DFT results

With r2SCAN on HSE06 geometries, we obtain for Pb_Mg in MgO (Fm-3m) (charge +1, spin 1/2, about Oh symmetry, nucleus: Mg with 6 O at 2.03 to 2.11 Å, 4.27 Å from the atom with the most spin, mean of 6 alike) (remark: the isotropic part lacks core polarization) an isotropic ²⁵Mg hyperfine coupling a of -3.84 MHz and an axial ²⁵Mg hyperfine coupling b (A∥ = a + 2b) of -0.42 MHz.